Computed values

Calculations on BaPbTa15O32 (space group R3) with PBEsol yield an average DOS within approximately ±0.4 eV of the Fermi level of 0.186 states/eV per atom and a highest Γ-point phonon frequency of the simulation cell of 885.7 cm-1.
With HSE06, we obtain for Pd2Ca4N (space group I4/mmm, tetragonal) a computed Eg of 0.00 eV.
Calculations on Mn incorporated on the Sb sublattice in Pt2SbSe3 (space group P-3, trigonal) (substituted fraction x = 1/6) with r2SCAN yield a unit-cell edge length a of 7.653 Å, a c-axis length of 5.044 Å, an average distance from the dopant site to its 6 nearest neighbors of 2.837 Å and a lattice volume change on a per-atom basis of -0.829 %.
Calculations on SnZrS4 (space group P1, triclinic) with rVV10 yield an average DOS within approximately ±0.4 eV of the Fermi level of 0.178 states/eV per atom.